CuAu-type In0.5Ga0.5As, arsenic vacancy complexed with a hydrogen interstitial (V(As)–H(i)), In and Ga in alternate (001) planes (the real alloy is mostly random), charge +2, C2v symmetry, local vibrational mode: the 2nd highest of 3, a bend or wag of H across its bonds to In and In | RPBE at r2SCAN's lattice (remark: the structure may be metastable in r2SCAN) | harmonic frequency calculated in the 64-atom host supercell with one k-point 682 cm-1